Calculated properties

InGaZnO4 with an amorphous structure, Zn atom (bonded to 4 O; 3.05 Å from the defect) at interstitial H (charge +1; as a hydroxyl; nearest metals Ga at 2.4 Å, In at 2.6 Å, Ga at 2.8 Å, Ga at 2.9 Å and Zn at 3.0 Å) / HSE06 on r2SCAN geometries (remark: such values missed their lab check; a learned potential made the glass; includes a lasting rearrangement of the glass) / quadrupole coupling C_Q of ⁶⁷Zn: 20.6 MHz